According to r²SCAN, SmCuTeS (space group Pbca, no. 61) has a single-crystal elastic constant C11 of 97.7 GPa, a single-crystal elastic constant C12 of 53.1 GPa, a single-crystal elastic constant C13 of 54.3 GPa, a single-crystal elastic constant C22 of 104 GPa, a single-crystal elastic constant C23 of 45.0 GPa and a single-crystal elastic constant C33 of 139 GPa. According to r²SCAN, CaLaMg₂Au₄ (space group P4/mmm, no. 123) has a width of the energy range where the principal components of Re ε differ in sign of 0.00 eV and an avg. Im ε_inter for λ from 800 to 2500 nm of 32. According to r²SCAN + SOC, HfCoNiPt (space group Pmmm) has a magnetic anisotropy constant K of 0.77 MJ/m³, a magnetic anisotropy ΔE of 0.27 meV per magnetic atom and a spin-only magnetisation of 0.18 T. According to r²SCAN, Sr₄Ru₂O₉ (space group P321, no. 150) has a m*h,∥c of 25 mₑ. At the r²SCAN level, LiCu₆Al₆ (space group Immm, no. 71) shows a theoretical E_gap of 0.00 eV. According to HSE06, BiIn2Te4 (space group I4/m) has a theoretical Eg^dir of 1.28 eV. According to r²SCAN, ordered SrSn₁.₅Ge₀.₅ (space group Pmm2, no. 25) has a shear modulus of 14.7 GPa, an E-modulus of 38.9 GPa, a lateral contraction ratio ν of 0.32, a crystal density of 5.30 g/cm3, a B of 35.2 GPa and a universal anisotropy index A^U of 2.5. At the r²SCAN+rVV10 shifted to the HSE06 gap level, C₁₄H₁₈O₄ (space group P2₁, no. 4) shows a static index of refraction (electronic only) of 1.66, an electronic part of the relative permittivity (εel) of 2.77, an index of refraction at 589 nm of 1.69, a static electronic birefringence of 0.105, a birefringence value (Δn) at λ = 589 nm of 0.119 and an Abbe coefficient of 32. According to r²SCAN+rVV10, C12H17ClN3O6 (space group Fdd2) has a Bader volume averaged over C sites of 8.9 Å³, a Bader volume averaged over H sites of 6.0 Å³, a Bader volume averaged over O sites of 17.5 Å³, a Bader volume averaged over N sites of 10.1 Å³ and a Bader volume averaged over Cl sites of 5.7 Å³. At the r²SCAN+U level, Zn₃Ni₅Fe₁₆O₃₂ (space group P1, no. 1) shows a magnetic moment per atom of 0.71 μ_B/atom. At the r²SCAN level, Y₃Mg₃Rh₂Cu (space group P6̄2m, no. 189) shows a reflectance at 450 nm of 59 %, a reflectance at 550 nm of 60 %, a reflectance at 633 nm of 59 % and a reflectance at 650 nm of 58 %. At the r²SCAN level, BaIn₂(P₂O₇)₂ (space group C2/c, no. 15) shows a Vzz at the Ba nucleus of 9.67 ×10²¹ V/m², a quadrupole asymmetry parameter for barium of 0.09, a magnitude of CQ(Ba) of 55.2 MHz and a highest ν_NQR(Ba) of 27.6 MHz.